Calculated properties

Q: What does r2SCAN give for Ca2Pd2Zn in Immm?
A: The electrical resistivity of a square nanowire 8 nm wide at 300 K (r2SCAN) is 14.0 μΩ-cm.

Task: estimate the PBEsol with the coupling to phonons result for ScRuSb in F$\bar{4}$3m, No. 216.
Answer: Sommerfeld coefficient 21.11 mJ/(mol K²)

Q: What does rev-vdW-DF2 give for CaCuO$_{2}$ in P4/mmm, No. 123?
A: The net spin moment is 0.00 μB per atom.

Q: What does r2SCAN give for Na$_{4}$Sn$_{4}$(C$_{2}$O$_{4}$)$_{3}$F$_{6}$ in P$\bar{1}$, No. 2?
A: The E$_{form}$ is -1.79 eV/atom.